Computed values

- Heusler LiNi2Ge: r²SCAN occupation n_3d per Ni atom 9.0, normalized first moment of the occupied Ni 3d projected density of states about E_F -2.06 eV, occupation n_4s per Ge atom 1.4, normalized first moment of the occupied Ge 4s projected density of states about E_F -9.91 eV, occupation n_4p per Ge atom 3.4, normalized first moment of the occupied Ge 4p projected density of states about E_F -4.29 eV